orthorhombic Ga3AlNAs3 (Pmm2)
functional: r²SCAN
theoretical density: 5.164 g/cc
nearest-neighbor distance averaged over all atoms: 2.212 Å
a: 3.761 Å
unit-cell parameter b: 7.681 Å
cell length c: 5.288 Å
mean bond length between the N site and its 4 nearest neighbours: 2.047 Å

orthorhombic Ti2AuB2 (Cmmm)
functional: r²SCAN
theoretical density: 8.882 g/cc
nearest-neighbor distance averaged over all atoms: 2.118 Å
a: 3.054 Å
unit-cell parameter b: 11.38 Å
cell length c: 3.383 Å
mean bond length between the Au site and its 2 nearest neighbours: 2.402 Å

orthorhombic ZnGaAsO (Pca2_1)
functional: r²SCAN
theoretical density: 5.671 g/cc
nearest-neighbor distance averaged over all atoms: 2.084 Å
a: 6.186 Å
unit-cell parameter b: 7.163 Å
cell length c: 5.974 Å
mean bond length between the As site and its 4 nearest neighbours: 2.409 Å

rhombohedral Sb2GaP3 (R3)
functional: r²SCAN
theoretical density: 4.433 g/cc
nearest-neighbor distance averaged over all atoms: 2.501 Å
a: 7.811 Å
cell length c: 17.28 Å
mean bond length between the Sb site and its 4 nearest neighbours: 2.662 Å

RbAlGeBr6 (P312)
functional: r²SCAN
theoretical density: 3.480 g/cc
nearest-neighbor distance averaged over all atoms: 2.653 Å
a: 6.944 Å
cell length c: 7.593 Å
mean bond length between the Al site and its 6 nearest neighbours: 2.518 Å

tetragonal Mn2CoPt (P4/mmm)
functional: PBEsol
theoretical density: 12.98 g/cc
nearest-neighbor distance averaged over all atoms: 2.528 Å
average nearest-neighbor distance around Co (CN = 12): 2.544 Å
average nearest-neighbor distance around Mn (CN = 12): 2.544 Å

trigonal NbWSeTe3 (P3m1)
functional: r2SCAN+rVV10
theoretical density: 8.089 g/cc
nearest-neighbor distance averaged over all atoms: 2.695 Å
a: 3.557 Å
cell length c: 13.84 Å
mean bond length between the W site and its 6 nearest neighbours: 2.727 Å

rhombohedral Be2Zn3Se3Te2 (R3m)
functional: HSE06
theoretical density: 5.124 g/cc
nearest-neighbor distance averaged over all atoms: 2.396 Å
a: 4.011 Å
cell length c: 49.27 Å
mean bond length between the Be site and its 4 nearest neighbours: 2.399 Å

rhombohedral K3RbBeAs2 (R3m)
functional: r²SCAN
theoretical density: 2.424 g/cc
nearest-neighbor distance averaged over all atoms: 2.819 Å
a: 5.768 Å
cell length c: 25.79 Å
avg. 1NN shell distance (As site): 2.072 Å

Co2FeSi (Fm-3m), +2.25% biaxial strain in the (001) plane
functional: r²SCAN
theoretical density: 7.454 g/cc
nearest-neighbor distance averaged over all atoms: 2.445 Å
minimum first-shell distance around Si: 2.445 Å
longest Si–neighbour distance in the first coordination sphere: 2.445 Å
(001) out-of-plane strain: -2.061 %

orthorhombic CdSnS2 (Amm2)
functional: r2SCAN+rVV10
theoretical density: 5.432 g/cc
nearest-neighbor distance averaged over all atoms: 2.630 Å
a: 3.940 Å
unit-cell parameter b: 3.913 Å
cell length c: 11.71 Å
mean bond length between the Cd site and its 5 nearest neighbours: 2.741 Å

tetragonal KTaAs2 (I-42d)
functional: r²SCAN
theoretical density: 4.558 g/cc
nearest-neighbor distance averaged over all atoms: 2.678 Å
a: 7.133 Å
cell length c: 10.60 Å
mean bond length between the As site and its 2 nearest neighbours: 2.443 Å

orthorhombic HfTiGe (Ima2)
functional: r²SCAN
theoretical density: 9.324 g/cc
nearest-neighbor distance averaged over all atoms: 2.687 Å
a: 5.179 Å
unit-cell parameter b: 6.424 Å
cell length c: 6.401 Å
average nearest-neighbor distance around Hf (CN = 15): 3.124 Å

WVSiGe3 (Amm2)
functional: r²SCAN
theoretical density: 9.267 g/cc
nearest-neighbor distance averaged over all atoms: 2.630 Å
a: 4.610 Å
unit-cell parameter b: 4.624 Å
cell length c: 8.083 Å
mean bond length between the V site and its 10 nearest neighbours: 2.670 Å

Ba2CoIr3Cu2 (Pm)
functional: r²SCAN
theoretical density: 9.630 g/cc
nearest-neighbor distance averaged over all atoms: 2.618 Å
a: 6.110 Å
unit-cell parameter b: 4.318 Å
cell length c: 7.436 Å
conventional unit-cell parameter β: 114.2 degrees

orthorhombic LiHfNO (Pmmn)
functional: r²SCAN
theoretical density: 8.368 g/cc
nearest-neighbor distance averaged over all atoms: 2.131 Å
a: 3.182 Å
unit-cell parameter b: 4.286 Å
cell length c: 6.271 Å
mean bond length between the Hf site and its 6 nearest neighbours: 2.158 Å

monoclinic GaAl2AsP2 (Cm)
functional: r²SCAN
theoretical density: 3.404 g/cc
nearest-neighbor distance averaged over all atoms: 2.379 Å
a: 12.98 Å
unit-cell parameter b: 3.913 Å
cell length c: 5.533 Å
conventional unit-cell parameter β: 115.2 degrees

cubic NaAu3ZrSe4 (P-43m)
functional: r²SCAN
theoretical density: 7.007 g/cc
nearest-neighbor distance averaged over all atoms: 2.626 Å
a: 6.231 Å
mean bond length between the Au site and its 4 nearest neighbours: 2.657 Å

tetragonal Mg4CuAl (I422)
functional: r²SCAN
theoretical density: 2.693 g/cc
nearest-neighbor distance averaged over all atoms: 2.738 Å
mean bond length between the Al site and its 10 nearest neighbours: 2.782 Å

W7Cu (C2/m)
functional: r²SCAN
theoretical density: 18.07 g/cc
nearest-neighbor distance averaged over all atoms: 2.702 Å
a: 5.439 Å
unit-cell parameter b: 8.856 Å
cell length c: 5.454 Å
conventional unit-cell parameter β: 109.1 degrees

monoclinic MgCdZn2TeS3 (Cm)
functional: r²SCAN
theoretical density: 4.263 g/cc
nearest-neighbor distance averaged over all atoms: 2.436 Å
a: 8.067 Å
unit-cell parameter b: 8.152 Å
cell length c: 5.819 Å
conventional unit-cell parameter β: 90.11 degrees

cubic YAlF6 (Fm-3m), biaxially strained by +1.5% in the (001) plane
functional: r²SCAN
theoretical density: 2.958 g/cc
nearest-neighbor distance averaged over all atoms: 1.860 Å
minimum first-shell distance around Al: 1.798 Å
longest Al–neighbour distance in the first coordination sphere: 1.830 Å
(001) out-of-plane strain: -0.272 %

orthorhombic InAlAsBi (Pmmn)
functional: PBEsol
theoretical density: 7.396 g/cc
nearest-neighbor distance averaged over all atoms: 2.717 Å
a: 3.814 Å
unit-cell parameter b: 5.676 Å
cell length c: 8.829 Å
mean bond length between the Bi site and its 7 nearest neighbours: 3.178 Å

orthorhombic ZnCd3S2Te2 (Fmm2)
functional: r²SCAN
theoretical density: 5.287 g/cc
nearest-neighbor distance averaged over all atoms: 2.522 Å
a: 8.596 Å
unit-cell parameter b: 8.722 Å
cell length c: 12.10 Å
mean bond length between the Zn site and its 4 nearest neighbours: 2.504 Å